Calculated properties

Formula	Space group	Theory	Bulk modulus [GPa]
BiScCl₆	R3, No. 146	r2SCAN meta-GGA	9
Mn2Ru(CN)6	P-31m	r2SCAN meta-GGA	70
Li₂Mg₂S₃	R3̄m, No. 166	r²SCAN+rVV10	65
InAl2Sb3	Cmc21	r²SCAN+rVV10	53
Sr₂Bi₂ZnTi₃O₁₂	C2, No. 5	r2SCAN meta-GGA	107
BaCeP₂	R3̄m, No. 166	r2SCAN meta-GGA	62
Mn₂Co₄AlSi	R3̄m, No. 166	r2SCAN meta-GGA	219
Ti₃Ru₅B₂	P4/mbm, No. 127	r2SCAN meta-GGA	259
Sc₂OSe₂	C2/m, No. 12	r²SCAN+rVV10	80
SrDyAlO4	I4mm	r2SCAN meta-GGA	171
V3Co2SiO	Fd-3m	r2SCAN meta-GGA	255
HfGeAs	P4/nmm	r2SCAN meta-GGA	122